Calculated properties

| Compound | Case | Functional | Remark | Result |
|---|---|---|---|---|
| germanium | P-C pair (P_Ge–C_Ge), at the measured lattice, charge -1, C3v symmetry, atom: the defect's P, with 3 Ge as neighbours | DFT-r2SCAN | - | on-site force constant along the stiffest axis (all other atoms fixed) 10.6 eV/Å²; self-force constant along the middle principal axis with the rest of the lattice frozen 10.6 eV/Å²; smallest eigenvalue of the on-site force-constant matrix with all other atoms held fixed 5.86 eV/Å² |
| the reaction SiH3Cl* → SiH2Cl* + H* on Si-terminated CoSi2(111) precovered with 5.4 Co per nm² | 1.12 nm² cell | optB88-vdW//rev-vdW-DF2 | not checked against measurements; an adsorbed state may be short-lived; it may split as it lands | energy change of the surface reaction, each species adsorbed on its own -0.17 eV |